DFT results

DFT-r2SCAN run on VNiZn2 [P4/mmm] finished: mean V Bader volume = 12.4 Å3, mean Ni Bader volume = 12.2 Å3, mean Zn Bader volume = 13.3 Å3
DFT-r2SCAN run on YCu6O8Cl [Fm-3m] finished: L* (CIELAB colour) = 57, CIELAB a* (+ red, − green) = 0.00, CIELAB b* = -2, C* = 2
DFT-r2SCAN run on ScNiZn5 [P4/mmm] finished: imaginary dielectric function ε2 (interband only) at 0.5 eV = 58, imaginary dielectric function ε2 (interband only) at 0.75 eV = 55, imaginary dielectric function ε2 (interband only) at 1 eV = 43, imaginary dielectric function ε2 (interband only) at 1.25 eV = 29, imaginary dielectric function ε2 (interband only) at 1.5 eV = 19, imaginary dielectric function ε2 (interband only) at 2 eV = 16
DFT-r2SCAN run on N4NbZr3 [R-3m] finished: imaginary dielectric function ε2 (interband only) at 0.5 eV = 98, imaginary dielectric function ε2 (interband only) at 0.75 eV = 59, imaginary dielectric function ε2 (interband only) at 1 eV = 28, imaginary dielectric function ε2 (interband only) at 1.25 eV = 12, imaginary dielectric function ε2 (interband only) at 1.5 eV = 6.1, imaginary dielectric function ε2 (interband only) at 2 eV = 2.6